First-principles data

Nb2Co2Ga (P4/mbm) by r2SCAN meta-GGA -> mean interband ε″ (800–2500 nm) 43
Mn3Co4Sb (I4/mmm) by r2SCAN meta-GGA -> mean interband ε″ (800–2500 nm) 22
Cu3Au7 (C2/m) by r2SCAN meta-GGA -> mean interband ε″ (800–2500 nm) 14
Sc5CS4 (I4/mmm) by r2SCAN meta-GGA -> mean interband ε″ (800–2500 nm) 3.8